HSE06+D3 predicts that SnF4 in C2/c, no. 15 (at 1 GPa) has a longest center-to-vertex distance in the Sn coordination polyhedron of 2.109 Å and a (V − V0)/V0 of -2.740 %.

PET-OMAD-S (machine-learned potential) gives InAl3As2P2 in P3m1, no. 156 (-1.5% axial strain in the [11-20] direction) an E_strained − E_unstrained of 1.588 meV atom⁻¹ and a σ (uniaxial, tension positive) of -1.471 GPa.

r2SCAN+rVV10 gives VTe2 in P63mc, no. 186 (at 2 GPa) a density of electronic states g(E) within roughly 0.2 eV on either side of the Fermi level of 0.692 states/eV per atom and a spin polarization around the Fermi energy of 75.32 %.

MACE-MPA-0 (machine-learned potential) predicts that Sc2MnVO6 in R3, no. 146 has a C11 of 26.55 GPa, a C12 of 376.2 GPa, a C13 of 103.6 GPa, a C33 of 227.7 GPa and a C44 of 43.59 GPa.

v2-sregTM gives GdHgAsO in P4/nmm, no. 129 a net magnetic moment μ of 1.7 μ_B/atom.

SevenNet-l3i5 (machine-learned potential) predicts that AlLiF6 in Fm-3m, no. 225 has a formation energy per atom of -2.4 eV per atom.

PET-OMat-S (machine-learned potential) gives Zr2Co2Cu in Immm, no. 71 (remark: without LO-TO splitting) a highest Γ-point phonon frequency of 255 cm⁻¹.

PET-OMAD-S (machine-learned potential) gives K3NaAu2As2 in Pm, no. 6 an incompressibility of 22 GPa.

PET-OMAD-S (machine-learned potential) gives Al4SSe5 in C2/m a volume per atom of 20 Å³/atom.

HSE06 hybrid DFT predicts that PuSi2 in Cmmm, no. 65 (remark: doubtful: the cell isn't fully relaxed) has a net magnetic moment μ of 0.0 μ_B/atom.

r2SCAN meta-GGA gives La2Y2In2O in I4/mmm, no. 139 a cell parameter a of 4.740 Å, a c of 17.13 Å, a theoretical density of 6.052 g/cm^3 and a mean NN distance of 2.775 Å.

BLYP predicts that Nb2S5 in Pnma, no. 62 has a calculated minimum vertical band gap of 0.760 eV.

MGGAC predicts that ZrSeTe in P3m1, no. 156 (under biaxial strain of +2.4% in the (0001) plane, other dimensions fixed) has a density of electronic states g(E) within roughly 0.2 eV on either side of the Fermi level of 0.119 states/eV per atom.

DFT (PBEsol) gives Ga8Si3GeO4 in C2 (-1.5% biaxial strain in the (100) plane) a calculated bandgap of 0.0 eV.

MACE-MPA-0 (machine-learned potential) predicts that La2Rh4CoBi3 in P-4m2, no. 115 (remark: without LO-TO splitting) has a highest Γ-point phonon frequency of 173 cm⁻¹.

r2SCAN meta-GGA gives Mg2PdO3 in Immm, no. 71 a theoretical density of 5.588 g/cm^3, a mean NN distance of 2.086 Å, a cell parameter a of 3.039 Å, a b of 4.288 Å, a c of 9.261 Å and an average of the 6 shortest interatomic distances from the Pd site of 2.238 Å.

DFT (PBEsol) predicts that CmS2 in P21/m, no. 11 (+0.8% axial strain in the [001] direction) has a maximum phonon frequency at Γ (simulation cell) of 304.9 cm⁻¹, a maximum spin magnetic moment on a single atom of 6.544 Bohr magnetons, an E_strained − E_unstrained of 0.491 meV atom⁻¹ and a σ (uniaxial, tension positive) of 1.082 GPa.

MS2 gives Li7Ag2 in P-31m, no. 162 a density of electronic states g(E) within roughly 0.2 eV on either side of the Fermi level of 0.365 states/eV per atom.

HSE06+D3(BJ) predicts that C2H6Cl5SeTa in Cmc21 (remark: doubtful: it includes the strain energy of another functional's geometry) has a formation energy per atom of -0.7 eV per atom.

PBEsol0 predicts that Sr2CuSb2O8 in C2/m, no. 12 (in the Sr2CuP2O8 lattice) has a strong-absorption onset (α = 10 μm⁻¹) of 5.874 eV, a R(589 nm) of 7.835 %, an index of refraction at 589 nm of 1.778, an imaginary refractive index (589 nm) of 0.000, an index of refraction at 193 nm of 2.209 and an imaginary refractive index (193 nm) of 0.293.

DFT (PBEsol) predicts that Ag7Cu3 in C2/m, no. 12 (at 8 GPa) has a volume per atom of 14 Å³/atom.

DFT (PBEsol) gives NaSbTe2 in Fdd2, no. 43 a volume per atom of 31 Å³/atom.

SevenNet-l3i5 (machine-learned potential) predicts that TaPt7 in C2/m, no. 12 has a Hill-averaged shear modulus GH of 58.13 GPa, an E_Hill of 161.7 GPa, a Poisson's ratio νH in the Hill approximation of 0.391, a polycrystalline longitudinal sound velocity of 4.006 km/s, an aggregate shear-wave velocity VS of 1.698 km/s and a Debye temperature ΘD from the average sound velocity of 227.2 K.

mTASK predicts that Sr2HfPtO6 in Fm-3m, no. 225 (at 10 GPa) has a median ħω of optical transitions of 9.025 eV.

rVV10 gives InTe2 in Pa-3, no. 205 a volume per atom of 36 Å³/atom.

r2SCAN meta-GGA gives orthorhombic ZnSiN2 in Pna21 (+3% shear strain between [001] and [100]) an electron effective mass m* of 0.34 m_0.

PET-MAD-S 1.6 (machine-learned potential) gives LaZnGa3 in I-4m2, no. 119 a lowest optical phonon frequency at Γ (imaginary shown as negative) of 36.64 cm⁻¹.

BEEF-vdW gives W4Ru5Al in P4/mmm, no. 123 a density of electronic states g(E) within roughly 0.2 eV on either side of the Fermi level of 0.899 states/eV per atom.

rVV10 gives C12H16CdN2S8 in C2/m, no. 12 (under biaxial strain of +1.6% in the (010) plane, other dimensions fixed) an E_strained − E_unstrained of 0.882 meV atom⁻¹ and a mean in-plane stress σ∥ (positive = tensile) of 0.597 GPa.

EAM (force field) predicts that W2Mo5Co in Pmmm, no. 47 (remark: without LO-TO splitting) has a highest Γ-point phonon frequency of 274 cm⁻¹.

vdW-DF2 gives Sr6IrO in P-31m, no. 162 (+1.6% axial strain in the [0001] direction) a volume per atom of 40 Å³/atom.

r2SCAN meta-GGA gives PtPdHgIn in Pmmm, no. 47 (remark: doubtful) a cell parameter a of 3.800 Å, a b of 4.279 Å, a c of 4.336 Å and a longest center-to-vertex distance in the Pt coordination polyhedron of 3.046 Å.